Simulation summary

compound; space group; theory; refractive index n for 589 nm light polarised normal to (001); RI at 589 nm (along a); refractive index nb at 589 nm
Li₃Mg₂AuO₆; C2/m, no. 12; r2SCAN shifted to the HSE06 gap; 2.17; 2.29; 2.30